Crystal  Space group  Functional  Remark  Result
intermetallic Y3Zn2Al9  Immm  DFT-r2SCAN  -  Y 4d PDOS at EF (states/eV/Y atom) 0.47; Zn 3d PDOS at EF (states/eV/Zn atom) 0.013; Al 3p PDOS at EF (states/eV/Al atom) 0.18
vanadium nickel phosphide (V3Ni4P4)  Pm  DFT-r2SCAN  metallic, and in good metals electrons carry most of the heat  Pugh ratio (K/G) 1.87; longitudinal sound velocity vL 7.09 km s⁻¹; shear sound velocity 3.96 km s⁻¹; average sound speed v_avg 4.41 km s⁻¹; Debye temperature θD 568 K; κph,min 1.6 W m-1 K-1